First-principles data

Compound, Symmetry, Case, Method, Remark, Result
molybdenite (molybdenum disulfide), P63/mmc, "S-site P (P_S), 2H polytype, at the measured lattice, charge -1, atom: Mo with 5 S at 2.39 to 2.41 Å and 1 P at 2.44 Å, 2.4 Å from the defect", PBEsol ΔSCF on r2SCAN geometries, "such values missed their lab check, which had only other elements", Mo 3d BE shift vs. pristine crystal -0.68 eV
amorphous Al2O3 between Mo(110) electrodes with 6.2 more O per nm², -, Mo atom (bonded to 11 Mo at 2.52 to 3.18 Å; bonded to the added Mo; in the electrode's outer plane) at Mo on Al's site (1.9 Å into the amorphous Al2O3 from the electrode's outer plane) in a stack, PBEsol ΔSCF on r2SCAN geometries, "atoms' shifts narrowly missed their lab check; one small model of the interface; the stack has a lower, rebuilt form; includes a wider rearrangement of the stack", Mo 3d BE shift vs. the same atom without the defect -0.30 eV; contribution of initial-state effects to the molybdenum 3d XPS shift compared with the same atom without the defect -0.41 eV; core-hole screening contribution to the Mo 3d shift with respect to the same atom in the absence of the defect 0.11 eV
4H-silicon carbide, -, "Si-site Mo (Mo_Si), 4H polytype, charge +2, on the Si site with 4 C at 1.89 to 1.90 Å, atom: Mo with 4 C at 1.94 to 1.96 Å, part of the defect", PBEsol ΔSCF on r2SCAN geometries, "such values missed their lab check, which had only other elements; less sure, as charge may have moved towards the hole", ΔE_B(Mo 3d) relative to Mo_i (q = 0) 3.86 eV